DFT results

compound	symmetry	system	functional	remark	net magnetic moment μ [μB per atom]
FePtCu	Imm2, #44	(110) facet, thickness t = 8.6 Å	LDA (VWN)	-	1.08
BaIrPdO6	P312, #149	(11-20) facet, thickness t = 10.5 Å	PBEsol	-	0.02
Ti2Sn	-	(10-10) thin film, around 8 angstroms thick, outermost tin swapped out for silicon	r2SCAN	-	0.50
Cs2MoOBr5	I4mm, #107	(100) facet, thickness t = 11.2 Å	r2SCAN+D3(BJ)	-	0.11
Mn2CoBi3S6	C2/m	-	HSE06	-	0.70
RbAmO2F2	R-3m, #166	(11-20) facet, thickness t = 4.2 Å	PBEsol	-	0.67
MnAl4	-	(110) thin film, ≈9-Å-thick layer, film plane {210} in the underlying cubic frame, outermost Al exchanged for In	PBEsol	-	0.30
V2MnPd8	-	(100) film, about 13 Å thick (on the ordered crystal's own axes)	PBEsol	doubtful	0.45